Within r2SCAN+rVV10, a slab of Pca2_1 Hf0.5Zr0.5O2(111) in contact on both sides with the (111) surface of short-circuited nickel electrodes (6 cation planes thick, ordered alloy, fcc Ni strained to fit the film, abrupt single-domain model, polarization counted from cubic fluorite, at the interface that the polarization points away from) (remark: not checked against measurements) is found to have an areal density of contacts from the film's O to the electrode's Ni of 13.3 per nm², a shortest length of contacts from the film's O to the electrode's Ni of 1.94 Å, a mean length of contacts from the film's O to the electrode's Ni of 2.04 Å, an areal density of contacts from the film's Zr to the electrode's Ni of 15.5 per nm², a shortest length of contacts from the film's Zr to the electrode's Ni of 2.85 Å and a mean length of contacts from the film's Zr to the electrode's Ni of 3.10 Å.
Within r2SCAN+rVV10, t-PbTiO3(001) (space group P4mm) between Ni-terminated NiAl(001) electrodes in short circuit (17 cation planes thick, ending in PbO, CsCl-type NiAl strained to fit the film, abrupt single-domain model, at the interface that the polarization points away from) (remark: not checked against measurements) is found to have an areal density of contacts from the film's O to the electrode's Ni of 6.6 per nm², a shortest length of contacts from the film's O to the electrode's Ni of 1.83 Å, a mean length of contacts from the film's O to the electrode's Ni of 1.83 Å, an areal density of contacts from the film's Pb to the electrode's Ni of 6.6 per nm², a shortest length of contacts from the film's Pb to the electrode's Ni of 2.53 Å and a mean length of contacts from the film's Pb to the electrode's Ni of 2.53 Å.